| crystal | case | functional | remark | isotropic component of the boron-11 hyperfine interaction [MHz] | axial part b of the boron-11 hyperfine tensor (where A∥ = a + 2b) [MHz] |
|---|---|---|---|---|---|
| zinc blende BN | Ti-on-B substitution, charge -1, spin 1, about Td symmetry, nucleus: B with 4 N at 1.56 to 1.57 Å, 3.61 Å from the atom with the most spin, mean of 6 alike | r²SCAN on HSE06 geometries | in a test radical the isotropic part was over 25% off the all-electron value | 0.23 | 0.50 |